Computed values

At the r2SCAN+rVV10 level, rock salt manganese monotelluride (T = 300 K) shows a heat-carrier mean free path (median) of 11 nm, a v_median of heat-carrying phonons of 2.1 km s⁻¹ and a median τph (heat carriers) of 4.7 ps.
According to r2SCAN+U, rhombohedral Sr₆YFeB₆O₁₈ [R3̄] (T = 600 K) has a heat-carrier mean free path (median) of 7.9 nm, a v_median of heat-carrying phonons of 2.9 km s⁻¹ and a median τph (heat carriers) of 2.3 ps.
At the r2SCAN+rVV10 level, full-Heusler AuBa₂Sb (T = 300 K) shows a heat-carrier mean free path (median) of 3.0 nm, a v_median of heat-carrying phonons of 1.4 km s⁻¹ and a median τph (heat carriers) of 2.4 ps.
At the DFT (r2SCAN) level, monoclinic FeNiS₄ [P2₁/c] (T = 300 K) shows a heat-carrier mean free path (median) of 46 nm, a v_median of heat-carrying phonons of 3.9 km s⁻¹ and a median τph (heat carriers) of 12 ps.
According to DFT (r2SCAN), tetragonal Ga₃Ru [P4₂/mnm] (T = 300 K) has a heat-carrier mean free path (median) of 55 nm, a v_median of heat-carrying phonons of 2.5 km s⁻¹ and a median τph (heat carriers) of 18 ps.
According to DFT (r2SCAN), alpha-hafnium oxyphosphate [C2/m] (T = 600 K) has a heat-carrier mean free path (median) of 15 nm, a v_median of heat-carrying phonons of 2.8 km s⁻¹ and a median τph (heat carriers) of 4.1 ps.
According to r2SCAN+rVV10, monoclinic Bi₂OS₂ [C2/m] (T = 300 K) has a heat-carrier mean free path (median) of 13 nm, a v_median of heat-carrying phonons of 1.7 km s⁻¹ and a median τph (heat carriers) of 8.9 ps.
At the r2SCAN+U level, PbNi(SeO3)2 [Cmc21] (at 300 K) shows a heat-carrier mean free path (median) of 5.6 nm, a v_median of heat-carrying phonons of 1.7 km s⁻¹ and a median τph (heat carriers) of 3.6 ps.
According to DFT (r2SCAN), monoclinic Er₃NdS₆ [P2₁/m] (T = 600 K) has a heat-carrier mean free path (median) of 18 nm, a v_median of heat-carrying phonons of 2.2 km s⁻¹ and a median τph (heat carriers) of 8.3 ps.
At the DFT (r2SCAN) level, Gd3BiO7 [P-1] (at 300 K) shows a heat-carrier mean free path (median) of 60 nm, a v_median of heat-carrying phonons of 2.8 km s⁻¹ and a median τph (heat carriers) of 16 ps.
At the DFT (r2SCAN) level, orthorhombic germanous oxide [P2₁2₁2₁] (T = 300 K) shows a heat-carrier mean free path (median) of 18 nm, a v_median of heat-carrying phonons of 1.9 km s⁻¹ and a median τph (heat carriers) of 9.4 ps.
At the DFT (r2SCAN) level, triclinic ordered Hf₀.₈₇₅Zr₀.₁₂₅O₂ [P1̄] (T = 600 K) shows a heat-carrier mean free path (median) of 23 nm, a v_median of heat-carrying phonons of 3.1 km s⁻¹ and a median τph (heat carriers) of 6.4 ps.